trigonal Zn₃HgCd₂S₆ [P3m1], -2% biaxial strain in the (10-10) plane by r²SCAN → E(ε) − E(0) 5.942 meV/atom, average in-plane stress (tensile positive) -2.123 GPa
hexagonal ZrO [P-62m], +0.8% uniaxial strain along [1-100] by r²SCAN (remark: without LO-TO splitting) → highest phonon wavenumber at q = 0 (without LO–TO splitting) 523 cm-1
rhombohedral ZnHg₂MgSe₄ [R3m], +0.8% uniaxial strain along [0001] by rVV10 → E(ε) − E(0) 0.315 meV/atom, uniaxial normal stress (compression negative) 0.447 GPa
monoclinic LiC₂O₂ [C2/m], -1% biaxial strain in the (010) plane by HSE → largest O–ligand distance in the first coordination shell 1.249 Å, relative change in the (010) interplanar spacing 0.507 %
orthorhombic Al₃InP₃As [Pmm2] by r2SCAN+D4 → lowest optical phonon frequency at Γ (imaginary shown as negative) 75.14 cm-1, average high-frequency dielectric constant 8.016, static refractive index n(0) averaged over directions 2.831
trigonal AgMgCl₃ [P3̄1m], +2.4% biaxial strain in the (11-20) plane, other dimensions held by HSEsol → theoretical minimum direct energy gap 4.482 eV
monoclinic ordered In₂S₀.₅Se₂.₅ [C2/m] by r²SCAN → atomic volume 25.7 Å³/atom
orthorhombic Co₃Ba₂S₅ [Cmmm] by r²SCAN (remark: not the ground state) → E_form -1.02 eV/atom
tetragonal AlTiMg₂ [P4/mmm] by r2SCAN+SOC → theoretical bandgap 0.00 eV
monoclinic Pt₂ZnSi₂ [C2/m] by HSE → θD from the mean sound velocity 336.0 K
tetragonal Al₈CoTi₂ [P4/mmm] by GGA-PBEsol → E_form -0.42 eV/atom
tetragonal BiIn₂Pt₄Ti₄Sb [I4̄], +3% uniaxial strain along [110] by r²SCAN (remark: doubtful) → low-frequency dielectric constant 26.7